Formula  Symmetry  Functional  Result
KH<sub>4</sub>C<sub>2</sub>PO<sub>6</sub>  #4  DFT (r2SCAN)  ΔE<sub>f</sub> -1.39 eV/atom
VFe<sub>4</sub>Ge (vanadium iron germanide)  #12  DFT (r2SCAN)  ⟨q<sub>Bader</sub>⟩(V) 0.89 e; ⟨q<sub>Bader</sub>⟩(Fe) -0.11 e; ⟨q<sub>Bader</sub>⟩(Ge) -0.46 e